Simulation summary

At the TM level, RuCo2NiRh2Al6 (space group Pmm2) (remark: doubtful: it includes the strain energy of another functional's geometry) shows an enthalpy of mixing ΔH_mix from the Pmm2 end members RuCo2Ni3Al6 and RuCo2Rh3Al6 of 9.349 meV/atom.